Calculated properties

## SrGaTaO5 (space group C2/c, #15), (010) slab, thickness t = 9.2 Å
SCAN+rVV10 results
remark: doubtful: it includes the strain energy of another functional's geometry
surface formation energy: 2.50 J/m²

## Zr5S2 (space group C2/c, #15), (001) slab, thickness t = 12.7 Å
PBEsol results
D(E) averaged from about 0.2 eV below to about 0.2 eV above E_F: 0.853 states/eV per atom

## Zr2AuC (space group P63/mmc, #194), substitutional B impurity at the C site, site fraction 1/8
SOGGA results
D(E) averaged from about 0.4 eV below to about 0.4 eV above E_F: 0.710 states/eV per atom

## CuSe2 (space group P63/mmc, #194), (10-10) slab, thickness t = 9.8 Å
PBEsol results
D(E) averaged from about 0.2 eV below to about 0.2 eV above E_F: 0.546 states/eV per atom